First-principles data

optPBE-vdW run on AuCuSn₂ (space group P1̄), Sn-site Ga (site 3 of 3), substituted fraction x = 1/12 finished: density of electronic states g(E) within roughly 0.4 eV on either side of the Fermi level = 0.353 states/eV per atom
HSE06 run on Pt3Al2 (space group P63/mmc) finished: density of electronic states g(E) within roughly 0.4 eV on either side of the Fermi level = 0.169 states/eV per atom
SCAN+rVV10 run on Mn4ZnN3 (space group P63/mmc), O substituting for N (site 1 of 2), 16.7% O finished: density of electronic states g(E) within roughly 0.4 eV on either side of the Fermi level = 0.492 states/eV per atom, spin polarization near the Fermi level = 13.00 %, cell spin magnetic moment = 29.32 μB, largest on-site spin moment = 3.910 μB
r2SCAN run on Nb₂Pt₉Au (space group P4/mmm), neutral Pt vacancy (site 1 of 4), supercell size: 24 atoms finished: density of electronic states g(E) within roughly 0.4 eV on either side of the Fermi level = 0.497 states/eV per atom